## tetragonal VFeAl (I4mm)
r²SCAN results
real dielectric function ε<sub>1</sub>(633 nm): 2.8
ε<sub>2</sub> at 633 nm: 23

## monoclinic NiCu<sub>2</sub>Zn (C2/m)
r²SCAN results
real dielectric function ε<sub>1</sub>(633 nm): -9.2
ε<sub>2</sub> at 633 nm: 16

## hexagonal ErCuAl (P-62m)
r²SCAN results
real dielectric function ε<sub>1</sub>(633 nm): -1.4
ε<sub>2</sub> at 633 nm: 18

## rhombohedral AgAu<sub>6</sub> (R-3)
r²SCAN results
real dielectric function ε<sub>1</sub>(633 nm): -13
ε<sub>2</sub> at 633 nm: 3.9